eta-Ti₃N₂, at a pressure of 10 GPa by DFT-HSE06 -> softest optical mode frequency at q = 0 (negative if unstable) 174.5 cm^-1
YPd₄CuGa₂ (P4/mmm) by DFT-HSE06 (remark: doubtful: it includes the strain energy of another functional's geometry) -> formation energy from the elements -0.75 eV atom⁻¹